Simulation summary

According to GGA-PBEsol, CaIrB2 in Pnma has a ΔHf of -0.4 eV/atom.
At the r2SCAN+rVV10 level, Na2PtP in Cmcm shows an α_sol (flat surface) of 67 %, a plasmonic figure of merit −ε′/ε″ at 633 nm of 0.00 and an optical reflectance for 633 nm light of 36 %.
At the r2SCAN meta-GGA level, PaIr2BeB in I4mm shows a signed distance to the hull of all other phases (positive above) of 22 meV per atom and a DOS at EF of 0.77 per eV per atom.
According to r2SCAN meta-GGA, RbCdAs3O6 in Ama2 has a volume per atom of 18 Å3/atom.
According to HSE06 hybrid DFT, cesium metaarsenite (CsAsO2) in C2/c has a theoretical energy band gap of 3.9 eV.
According to GGA-PBEsol, La2TeI2 in R-3m has an ω_log of 7.3 meV, an intrinsic London penetration depth of 85 nm, a clean-limit coherence length of 3194 nm and a λ × mean-squared phonon energy of 39 meV².
At the r2SCAN+rVV10 level, RbBr2 in C2/m shows a static εr of 8.
According to r2SCAN+rVV10, Ta6PdAl in Pm-3 has a crystal density of 14.78 g/cm3, a signed distance to the hull of all other phases (positive above) of 74 meV per atom, a cohesive energy (E_coh) of 7.43 eV/atom and a DOS at EF of 1.31 per eV per atom.
At the HSE06 hybrid DFT level, ZnAlAsSe in Pmm2 shows a volume per atom of 23 Å3/atom.
According to HSE06+D3, cadmium sulfide (CdS) in P3m1 has a theoretical direct gap Eg^dir of 1.83 eV and a crystal density of 4.97 g/cm3. In the lab, CdS (greenockite, P63mc) shows a band gap of 2.4 eV. In the lab, CdS (greenockite, hexagonal, P63mc) shows a density of 4.82 g/cm³.
According to r2SCAN meta-GGA, mercury indium sulfide (HgIn2S4) in I-4 has a net magnetic moment μ of 0.0 Bohr magnetons per atom.
At the r2SCAN meta-GGA level, LaCuAl3 in I4mm shows a minimum over directions of the r2SCAN phonon-limited resistivity ρ at room temperature of 12.61 micro-ohm cm, a resistivity ratio of the least conductive to the most conductive direction at the r2SCAN level of 1.57, an electrical resistivity due to phonon scattering at 77 K, calculated with Ziman's formula and the r2SCAN functional of 1.99 micro-ohm cm, a temperature coefficient of resistivity (TCR) due to electron-phonon scattering at room temperature, calculated with r2SCAN of 0.38 % per K, a Drude relaxation time at room temperature (r2SCAN) of 18.3 fs and a r2SCAN plasma frequency of 4.32 eV.